Computed values

Calculations on BeCd$_2$O$_3$ (space group Imm2, orthorhombic) with DD-RSH-CAM yield a calculated band gap of 2.92 eV.
Calculations on Al$_3$B$_2$NP$_4$ (space group R3m, rhombohedral) (on the lattice of Ga3B2NP4) with HSE06 hybrid DFT yield a calculated band gap of 0.87 eV.